Computed values

| formula | case | functional | remark | quadrupole coupling eQVzz/h of ⁴⁵Sc [MHz] |
|---|---|---|---|---|
| baddeleyite-type HfO2 | Hf-site Sc neighboring Li in an interstitial position, charge +1, spin 1/2, about C1 symmetry, nucleus: Sc with 7 O at 2.04 to 2.27 Å and 1 Li at 2.43 Å, part of the defect, 2.19 Å from the atom with the most spin | DD-PBE0 on HSE06 geometries | not checked against measurements | 8.22 |